Simulation summary

[r2SCAN] KVP₂S₇ [No. 5]: shear elastic modulus = 11.3 GPa, Young's modulus of elasticity = 28.5 GPa, Poisson's ratio (μ) = 0.26, ρ = 2.34 g/cm3, inverse volume compressibility = 17.3 GPa, elastic anisotropy index Aᵁ = 3.3